Computed values

Compound; Symmetry; System; Functional; Remark; Result
titanium; P63/mmc; Ru substitutional (Ru(Ti)); PBEsol on r2SCAN geometries; not checked against measurements; dissolution energy of Ru, referenced to bulk Ru -0.38 eV
O vacancy near the amorphous La2O3/amorphous SiO2 interface; -; 1.2 Å into the amorphous SiO2 from interface 1, total charge 0, reaction: Si-Si + a free H atom → Si• + H-Si, or a bridge of H; r2SCAN; "one path at one site in one model; may include a change elsewhere in the stack; not checked against measurements"; "saddle-point energy relative to the neutral site and a free H atom -0.11 eV; FS energy w.r.t. neutral site + H atom at infinite separation -1.38 eV"
gas-phase dissociative ionization e⁻ + SeH(hmds) → Se(hmds) + H⁺ + 2 e⁻; -; hmds: bis(trimethylsilyl)amido; r2SCAN-D4//ωB97X-D3(BJ); not checked against measurements; thermochemical threshold at 0 K 16.33 eV
amorphous InGaZnO4 generated with a cooling rate of 3 K/ps; -; "O atom (bonded to 2 Ga and 1 Zn; 3.39 Å from the defect) at interstitial H (charge +1; as a hydroxyl; nearest metals Ga at 2.2 Å, Zn at 2.4 Å, Zn at 2.4 Å, Zn at 2.5 Å and In at 2.7 Å)"; r2SCAN; "not checked against measurements; a learned potential made the glass; without the cell's charged background, about 0.2 eV higher per unit of positive charge; with the core hole its sign may differ"; "O 1s XPS binding energy shift (initial-state approximation) referenced to the mean of all O sites in the defect-free film 0.41 eV; initial-state O 1s core-level shift (CLS) from the same atom's binding energy in the pristine structure 0.31 eV"
otherwise clean Ge(001)-2×1; -; "reaction SnH2* → Sn* + H2(g) (elimination from an adsorbed fragment; the group's H leaves with one of its own H atoms) bridging neighbouring atoms of two dimers in one row (Ge and Ge), 2.56 nm² cell"; r2SCAN+rVV10; "a state with two lone dangling bonds may have a lower, spin-polarized form; the surface rearranged as it relaxed"; ZPE correction to the reaction energy, with separated products as the final state -0.08 eV
first transition state in the aqueous cleavage of the Ge-Ge bond of Ge(GeH3)(OH)2-GeH3 (a cluster model of germanium) by F⁻; -; "1 further explicit water, etchant at 1 mol/L, associative path; at this point: Ge-F forms"; B3LYP-D4/C-PCM; -; "Ge(central)–Ge(leaving) bond length 2.430 angstrom; magnitude of the imaginary frequency ν‡ 111 cm^-1; r(Ge–F, forming) 2.465 angstrom; angle between the forming bond and the leaving-group bond 75 degrees"
cubic Y2O3; Ia-3; Sb on Y's site, on the Y site with 6 O neighbours at a mean 2.28 Å, net spin 0 μB at charge 0 and 1 μB at charge -1, in a metastable form at charge -1; HISS; "one charge is never the lowest (negative U); the host also self-traps holes; such values missed their lab check"; photon energy of vertical emission on hole capture at charge -1, if radiative 3.48 eV
diamond cubic elemental silicon; -; Al interstitial (Al(i)), 1 × 10²⁰ cm⁻³ defects in the +2 charge state, 1 unpaired electron each, excluding scattering by free carriers; PBEsol (partly with r2SCAN force constants) + T-matrix and Boltzmann transport; "the same calculation in r2SCAN missed its lab check on dopants that give free carriers; leaves out scattering by the defect's spin or reorientation"; "average phonon-defect relaxation rate 1/τ at 1 THz, force-constant change only 0.012 ns⁻¹; average phonon-defect relaxation rate 1/τ at 1.5 THz, force-constant change only 0.070 ns⁻¹; average phonon-defect relaxation rate 1/τ at 2 THz, force-constant change only 0.32 ns⁻¹; average phonon-defect relaxation rate 1/τ at 3 THz, force-constant change only 17 ns⁻¹; average phonon-defect relaxation rate 1/τ at 4 THz, force-constant change only 37 ns⁻¹; average phonon-defect relaxation rate 1/τ at 6 THz, force-constant change only 66 ns⁻¹"
Al3Li; Pm-3m; interstitial Cl; r2SCAN + defect scattering theory; "not checked against measurements; less reliable, as a host atom has left its site"; specific residual resistivity (dilute limit) 13.6 μΩ cm per at.%
a 3-atom Nb cluster on α-cristobalite SiO2(101) with 4.9 single silanols per nm²; -; unreacted with the surface; rev-vdW-DF2; "the same calculation in r2SCAN+rVV10 missed its lab check; may include a change of the surface itself; rests on an intact structure that is metastable against reacting with the surface"; energy difference between heaped or upright and flat-lying structures (former minus latter) 0.57 eV
gaseous PdCpH; -; name: (cyclopentadienyl)hydridopalladium; B2GP-PLYP-D3(BJ)//ωB97X-D3(BJ); -; electronic energy difference (triplet minus singlet) 0.56 eV
HCOOH* → HCO* + OH* over Ru(10-15) precovered with 1,3-cyclohexadiene at 1.2 nm⁻²; -; 1.69 nm² cell, chd: 1,3-cyclohexadiene; rev-vdW-DF2; this method missed its lab check on clean surfaces' barriers; "activation energy from the adsorbed reactant 0.43 eV; reverse activation energy relative to the separately adsorbed products 1.26 eV"
gaseous TaHCp2I2; -; -; ωB97X-D3(BJ); -; permanent electric dipole moment (μ) 8.08 D
lanthanum disilicide; I41/amd; vacancy–C complex (v(La)–C(i)); r2SCAN; -; "defect relaxation volume (216-site supercell) 9.8 Å3; d_min(defect–Si) 1.76 angstrom; distance from the C defect atom to the center of the vacant site 3.41 angstrom; net atomic charge of the C defect atom from Bader analysis -2.49 e"
the reaction Rh(Me-amd)(CO)2* → Rh(CO)2* + Me-amd* on Rh(111) precovered with 5.7 NH per nm²; -; 1.57 nm² cell, Me-amd: N,N'-dimethylacetamidinate; r2SCAN+rVV10//rev-vdW-DF2; "the same calculation in rev-vdW-DF2 missed its lab check on clean surfaces' barriers; the barrier may be too high, as the path starts above the reactants' lowest state; the slab's lower magnetic state isn't used; it binds differently on the clean surface"; difference in gas-referenced transition-state energy between the covered and clean surfaces (covered − clean) 1.45 eV
indium arsenide (InAs); -; bromine atom occupying an arsenic lattice site, charge +2; PBEsol (partly with r2SCAN force constants) + T-matrix; "not checked against measurements; the defect's scattering is probably a little low; a charged defect's resonance can depend on the cell's size; the host's gap nearly or wholly closes in this functional"; frequency of the lowest phonon-scattering resonance, sharp or broad, determined from scattering phase shifts 2.5 THz